## Cu (111), bare, reaction HfCp(NMe2)3 → Hf(C5H5)(NMe2)2* + NMe2* (HfCp(NMe2)3 = (cyclopentadienyl)tris(dimethylamido)hafnium) at a full inhibitor layer of hexanethiol (bound by HexSH → C6H13S* + ½ H2; 6.1 per nm²), less one molecule per cell,, surface cell area 1.48 nm², p = 10 Pa
transition-state theory on r2SCAN+rVV10 results
remark: not checked against measurements; a lower path may exist; a surface atom is drawn up, over an unknown barrier; from a constrained structure, not a true saddle; the inhibitors move aside, over an unknown barrier; with estimated vibrations
log10 of the prefactor of the reaction from the adsorbed state in s⁻¹ at 250 °C: 9.8
log10 of the rate constant from the adsorbed state in s⁻¹ at 250 °C: -62.0

## isolated neutral Be–Lu atom pair, lowest state found, head-on (180° c.m. scattering), c.m. energies
scalar-relativistic ωB97M-V results
remark: not checked against measurements
apsis of the collision at 1000 eV: 0.3815 angstrom
apsis of the collision at 3000 eV: 0.2442 angstrom

## wurtzite AlN with La on 16.7% of the cation sites, (0001) film at -2% biaxial strain, one quasi-random Al40La8N48 cell
DFT (PBEsol) results
remark: not checked against measurements
a-axis length: 3.185 angstrom
cell parameter c: 5.262 angstrom

## amorphous hydrogenated silicon carbide (a-SiC:H) containing 42 at.% hydrogen (Si₄₀C₄₄H₆₀ model), reaction Si-CH3 + H2O → Si-OH + CH4 of one molecule with one Si-CH3 bond, single typical site, bond length 1.89 Å, first shell of target Si: 4 C, of leaving C: 3 H and 1 Si, angles to the bond at C: 104°, 109°, 122°
transition-state theory on r2SCAN+rVV10 results
remark: not checked against measurements; the glass is a bond-switching model; may be several orders of magnitude too high; no tunnelling or back reaction
log₁₀ of the elementary-step rate constant in s⁻¹ once the molecule has reached the bond, at 25 °C: -28.1
lg r at 25 °C (reaction frequency r per bond in s⁻¹, gas uptake equilibrated at 1 bar): -28.3

## H_i defect in amorphous In-Ga-Zn oxide, cation ratio In:Ga:Zn = 2:1:1, model 5 (171 atoms/cell), Fermi level at E_C, reservoir ½H₂
HSE06 (relaxed in HSE06) results
remark: a learned potential made the glass; not checked against measurements; includes a lasting rearrangement of the glass
defect formation energy at the lowest-energy site (q = -1, OH beside two trapped electrons): 0.02 eV

## N₂O adsorbate on a fluorinated m-ZrO₂(1̄11) slab, 18.0 F atoms/nm², adsorbed without dissociation, 0.75/nm²
r2SCAN+rVV10 results
remark: not checked against measurements; the surface is metastable, as it has a lower form
ΔE_ads (negative means binding): -0.38 eV

## lone Fe atom on free-standing defective graphene with a two-atom vacancy
rev-vdW-DF2 on r2SCAN+rVV10 geometries results
remark: the same calculation in r2SCAN+rVV10 missed its lab check; may not be converged
transition-state energy relative to the isolated atom, for passage through the sheet: -5.37 eV
energy at the through-sheet saddle point with respect to an adatom on the defect-free sheet: -4.82 eV

## gas-phase oxidative-addition pathway from Pt(CH₃)₂(CO) + H₂ to PtH₂(CH₃)₂(CO)
transition-state theory with Eckart tunneling on CCSD(T)//ωB97X-D3(BJ) results
remark: the same calculation in ωB97M-V missed its lab check on rates; needs a change of spin, so may be far slower; may be far slower at low pressure; a path in another spin may be far faster; strong spin-orbit coupling is left out; its basis overbinds saddles with such heavy atoms, so the barrier is probably too low
log10 k (k in cm³ molecule⁻¹ s⁻¹, 100 °C, triplet path, high-pressure limit): -39.4
log10 k (k in cm³ molecule⁻¹ s⁻¹, 200 °C, triplet path, high-pressure limit): -33.5
log10 k (k in cm³ molecule⁻¹ s⁻¹, 300 °C, triplet path, high-pressure limit): -29.5
log10 k (k in cm³ molecule⁻¹ s⁻¹, 400 °C, triplet path, high-pressure limit): -26.8

## clean GaN(10-10), band of the bend of OH bonded to Ga (one mode per cell) at the reacting site after the step H2O(g) → OH* + H* (at two bonded surface atoms (bare Ga and bare N)), simulation cell of 1.3 nm²
rev-vdW-DF2 results
remark: the product may have lower forms
harmonic frequency: 875 1/cm

## WO₂Cl₂ + Si₂H₆ → WO₂(SiH₃)Cl + SiH₃Cl (silylation, gas phase)
CCSD(T)//ωB97X-D3(BJ) results
remark: not checked against measurements
enthalpy change of the reaction at 298 K: 25.2 kJ/mol

## breaking of the Si-O bond in a cluster model of SiO₂, Si(OSiH₃)₂F-OSiH₃, on reaction with HCl in the aqueous phase, microsolvated by 3 additional H2O, c(preassociated etchant) = 1 mol/L, associative path
r2SCAN-D4/SMD//B3LYP-D4 results
remark: this method missed its lab check; the change with temperature is unreliable
log10(k_Eyring/s⁻¹) per bond at 80 °C with 1 mol/L pre-associated etchant: -3.2

## dipolar dissociation (DD) channel e⁻ + TeH(NCO) → [NCO]⁻ + [TeH]⁺ + e⁻ (gas phase)
CCSD(T)//ωB97X-D3(BJ) results
remark: not checked against measurements
E_th (thermochemical, 0 K): 7.84 eV